Calculated properties

At the r2SCAN+rVV10 level, Mo4S3Te5 (Cm) (under uniaxial strain of -1.2% in the [010] direction) shows a maximum first-shell bond length around tellurium of 2.740 angstrom and an average Poisson strain of 0.243 %.